DFT results

crystal  space group  case  theory  remark  result
η-Cu₂Ti₄O  -  -  r2SCAN  -  density of states within about 0.4 eV of the Fermi energy 0.625 states/eV per atom; spin polarization near EF -21.11 %; largest atomic spin magnetic moment 0.419 Bohr magnetons
InPdCa₂  P4/mmm, #123  (110) surface plane, 9.9 Å thick film  PBEsol  -  surface formation energy 0.72 J/m2
WV₂TiN₂  Imm2, #44  -  rev-vdW-DF2  doubtful: it includes the strain energy of another functional's geometry  E_f -0.90 eV atom⁻¹
θ-TaN  P-6m2  Ba substituting for Ta, 1 in 18  PET-OMAD-S (machine-learned potential)  -  substitution energy E_sub 6.33 eV
Pt₇NiBa₄P₁₂  P-1, #2  -  PET-OMat-S (machine-learned potential)  -  transverse acoustic velocity vT in polycrystalline form 2.219 km/s; Debye temperature derived from elastic moduli 260.8 K
Al₄Ni₅Sc  P4/mmm, #123  (110) surface plane, 8.2 Å thick film  r2SCAN  -  surface formation energy 1.61 J/m2
AuMoV₂  -  thin film exposing the (100) face, film thickness ~9 Å, plane indexed on the ordered lattice, Ag replacing the outermost Au atoms  r2SCAN  doubtful  workfunction 3.78 eV
La3Ru2Cu4  C2/m  (010) surface, 8.4 Å film  r2SCAN  -  average nearest-neighbor distance 2.463 Å; geometric slab thickness excluding atomic radii 7.189 Å; smallest interatomic separation 2.277 Å
Ta4NbV3C4  P3m1  neutral C vacancy (next to 3 Nb and 3 Ta), 48-atom cell, from the pure elements  r2SCAN+SOC  -  formation energy 3.24 eV
Ru₂Co₃Ir₄  Imm2, #44  -  HSE06  doubtful: it includes the strain energy of another functional's geometry  E_f 0.37 eV atom⁻¹
HfScLuO₅  Cmc2₁, #36  vanadium dopant on a Hf site, 1/4 substitution  r2SCANh  -  theoretical widest DOS gap near the Fermi level EF 2.467 eV; theoretical ε(lowest unoccupied) − ε(highest occupied) 2.467 eV; total magnetic moment per cell 1 Bohr magnetons; largest atomic spin magnetic moment 0.828 Bohr magnetons
NiPuC₂  Amm2, #38  (010) surface plane, 6.8 Å thick film  PBEsol  -  density of states within about 0.2 eV of the Fermi energy 1.900 states/eV per atom; spin polarization near EF 79.67 %; largest atomic spin magnetic moment 4.627 Bohr magnetons
pyrite-type SnO2  Pa-3  Te substituting for Sn, 1 in 8  r2SCAN  -  substitution energy E_sub 3.35 eV
YLaO₂Te  I4mm, #107  (100) surface plane, 6.0 Å thick film  HSE06  doubtful  workfunction 3.31 eV
Pd₈Pt₄Ba  C2/m, #12  neutral Vac_Pd defect (10-fold site), simulation box of 26 atoms  r2SCAN  -  density of states within about 0.4 eV of the Fermi energy 1.157 states/eV per atom
ScYSb₂  Pmmn, #59  -  PET-MAD-S 1.6 (machine-learned potential)  -  volume per atom 27.7 A^3/atom